Calculated properties

According to PBE0@PBE, Li2SeO4 (space group P21/c) has a calculated energy gap of 7.18 eV.